DFT results

At the LDA on r2SCAN+rVV10 geometries level, a short-circuited metal-insulator-metal stack (metal: Ir(111), insulator: wurtzite Al0.67Sc0.33N(0001)) (8 cation planes thick, ordered alloy with zigzag chains of the rarer cation, fcc Ir strained to fit the film, abrupt single-domain model, polarized from bottom to top, with one N vacancy in the outermost layer at the top interface, one per 55 Å², neutral cell) (remark: not checked against measurements) shows a VFE (uncorrected, relative to N2 at 0 K) of 2.34 eV.
At the PBEsol on r2SCAN+rVV10 geometries level, a shorted capacitor of polar (Pca21) Hf0.5Zr0.5O2 (111) between Pt(111) electrodes (6 cation planes thick, ordered alloy, fcc Pt strained to fit the film, abrupt single-domain model, polarization counted from cubic fluorite, polarized from bottom to top, with one O vacancy just above cation plane 5 from the bottom (by its place in the cubic fluorite), on a site that is fourfold in the bulk, one per 45 Å², neutral cell) (remark: not checked against measurements; an electrode reconstructed) shows a VFE (uncorrected, relative to O2 at 0 K) of 5.12 eV.
At the PBEsol with a finer k-mesh on r2SCAN+rVV10 geometries level, a short-circuited metal-insulator-metal stack (metal: Pt(111), insulator: wurtzite Al0.67Sc0.33N(0001)) (8 cation planes thick, ordered alloy with zigzag chains of the rarer cation, fcc Pt strained to fit the film, abrupt single-domain model, polarized from bottom to top, with one N vacancy in the layer of cation plane 4 from the bottom, one per 55 Å², neutral cell) (remark: not checked against measurements) shows a VFE (uncorrected, relative to N2 at 0 K) of 3.67 eV.